DFT results

At the r2SCAN+rVV10 level, SiH2Cl2 on unpassivated, bare W(110) (coverage 0.88 × 10¹⁴ cm⁻², molecular state) (remark: at best metastable, as a reacted form is lower in r2SCAN+rVV10) shows a slab deformation energy of 0.16 eV, an adsorbate deformation energy of 2.58 eV, an E_int between the deformed adsorbate and surface of -5.87 eV, a dispersion component of the adsorption energy from the nonlocal correlation functional of -0.46 eV, a change in zero-point energy upon adsorption of -0.04 eV and a highest harmonic ν̃ of the adsorbate of 1650 cm⁻¹.
At the r2SCAN+rVV10 level, the reaction Si-H* + Ru(EtCp)(dmpd) → Si-Ru(EtCp)* + Hdmpd (Ru(EtCp)(dmpd) = (2,4-dimethylpentadienyl)(ethylcyclopentadienyl)ruthenium) on H-capped silicon (100)-(2×1) surface, one H on each atom of the dimers (surface cell area 1.18 nm²) shows a final-state (FS) bond length of the new Ru–Si bond of 2.22 Å.
At the DD-r2SCAN level, Cr on Si's site in Si2N2O (space group Cmc21) (in its lowest form at each charge) (remark: not checked against measurements) shows an Ω_rel at q = 0 of 5.2 Å^3.
According to HSE06 on r2SCAN geometries, a Ga atom (bonded to 4 O; 2.88 Å from the defect) at interstitial H (charge -1; as H on metal; nearest metals Zn at 1.8 Å, In at 1.8 Å, In at 2.8 Å, Ga at 2.9 Å and In at 3.0 Å) in amorphous In-Ga-Zn oxide (In:Ga:Zn = 4:1:1) (remark: such values missed their lab check; a learned potential made the glass; usually not the lowest form at this charge) has a ⁷¹Ga quadrupolar coupling constant C_Q of 15.1 MHz.
According to RPBE, the Si vacancy in the terminating Si layer of C40 NbSi2(10-11) (unreconstructed surface) (remark: the same calculation in r2SCAN missed its lab check on pure metals' adatoms; its lowest form is 2 × Si vacancy plus Si adatom; a lower path may exist; may depend on the cell's size; may not be converged with the cell's size; uses lower magnetic states in which it wasn't relaxed; another, rearranged cut of this plane is lower; this ideal face wouldn't be stable in equilibrium) has an E_m (∥ [010]) of 0.72 eV, a hopping barrier along [010] measured from the deepest metastable state on the hop path of 0.45 eV, a diffusion barrier E_m perpendicular to [010] of 1.50 eV and a migration energy barrier E_m across [010] with respect to the path's lowest metastable configuration of 1.23 eV.
According to detailed balance with unit sticking on optB88-vdW//rev-vdW-DF2, Al/Ir-terminated IrAl(110) with adsorbed Al(CH2CHCH2)(CH3)2 (remark: the same calculation in rev-vdW-DF2 missed its lab check on binding energies; some starts fell apart, so it may be short-lived) has a log10 k_des(200 °C) in s⁻¹ of -7.5, a log10 k_des(300 °C) in s⁻¹ of -2.7 and a log10 k_des(400 °C) in s⁻¹ of 0.6.
At the DD-RSH-CAM level, a substitutional Bi dopant (Bi_{C}) in C (space group Fd-3m, No. 227) (remark: not converged with the cell's size; this method missed its lab check on levels) shows a photoluminescence linewidth at 300 K for recombination of a valence-band hole with the defect in charge state 0 of 0.48 eV.
According to HISS + one-dimensional multiphonon theory with HSE06 coupling, a C interstitial (C_{i}) in baddeleyite-type HfO2 (spin magnetic moments of 0 and 1 μB in charge states +4 and +3, respectively, metastable in charge state +4) (remark: one charge is never the lowest (negative U); the host also self-traps holes; the repulsion is overstated; such values missed their lab check badly, and real capture can be far faster) has a hole capture cross-section σ_p at 300 K via direct multiphonon emission, defect charge q = +3 before capture of 4.1e-22 cm².
According to r2SCAN+rVV10, a Cl atom (in BCl2; bonded to B) of the adsorbed product of the step BCl3 → BCl2* + Cl* on adsorbate-free Ir (111) facet (coverage 0.98 × 10¹⁴ cm⁻²) (remark: the product may have lower forms) has a bond length d(Cl-B) of 1.79 Å and a height above the topmost non-hydrogen atom of the adsorbate-free surface of 3.0 Å.
According to LAK on r2SCAN geometries, an O atom (bonded to 2 In and 1 Zn; 2.98 Å from the defect) at interstitial H (charge -1; as a hydroxyl; nearest metals In at 2.3 Å, Zn at 2.5 Å, In at 2.6 Å, Zn at 2.8 Å and In at 2.9 Å) in amorphous In-Ga-Zn-O (In:Ga:Zn = 4:2:3) (remark: such values missed their lab check; a learned potential made the glass; metals trap two of the electrons, and in HSE06 such forms are almost never as stable as charge +1; includes a lasting rearrangement of the glass) has a ¹⁷O quadrupolar coupling constant C_Q of 5.16 MHz.
According to ωB97M-V//ωB97X-D3(BJ), NH⁻ → H⁻ + N (gas phase) (remark: not checked against measurements) has a dissociation energy at 0 K of 3.00 eV.
At the scalar-relativistic PBE0 level, an isolated pair of neutral Cl and W atoms (lowest electronic state found, head-on collision, by centre-of-mass energy) (remark: not checked against measurements) shows a minimum approach distance at an energy of 300 eV of 0.825 Å, a minimum approach distance at an energy of 1000 eV of 0.589 Å and a minimum approach distance at an energy of 3000 eV of 0.4172 Å.
According to rev-vdW-DF2//r2SCAN+rVV10, the reaction O-H* + Ru(tmm)(CO)3 → O-Ru(CO)3(tmm·H)* (Ru(tmm)(CO)3 = tricarbonyl(trimethylenemethane)ruthenium) at a full inhibitor layer of acetylacetone (enol) (bound by Hacac + OH* → C5H7O2* + H2O; 2.8 per nm²) on Co native oxide surface model: wurtzite CoO(0001), 5.7 OH/nm², all bridging (surface cell area 1.40 nm²) (remark: not checked against measurements; other bonds change too; this method nearly closes the oxide's gap) has a ΔE, separated reactants → adsorbed products of 0.16 eV.
According to r2SCAN+rVV10, the reaction toluidine → C7H8N* + H* (by N-H scission; toluidine = p-toluidine) on bare Cu(111) (0.88 nm² cell) has a N–H separation at the saddle point for the bond that breaks of 1.63 Å and a lower bound on the saddle-point imaginary frequency of 1066 cm⁻¹.
At the GGA-PBEsol level, the band of the Al-O stretch of OH bonded to Al (mixed with the motion of the slab's own bonds; 7 modes per cell) on hydroxylated α-Al2O3(0001) slab bearing 5.1 terminal and 5.1 bridged OH per square nanometer of surface (1.4 nm² surface cell) shows a mean bond length ⟨r⟩ of the stretching bonds of 1.711 Å.
At the PBE0-D3(BJ)/SMD//B3LYP-D4 level, the aqueous cleavage of the Si-O bond of Si(OH)-O at a corner of the prism Si6O9, on the edge between its two triangles, whose other corners bear H (a cluster model of SiO2) by water (helped by H3PO4) (3 additional explicit water molecules, 1 M etchant, associative mechanism) (remark: this method missed its lab check; the change with temperature is unreliable) shows a log₁₀(k_TST/s⁻¹) per bond (80 °C, [etchant] = 1 M) of -3.1 and a log₁₀(k_TST/s⁻¹) per bond (160 °C, [etchant] = 1 M) of -2.4.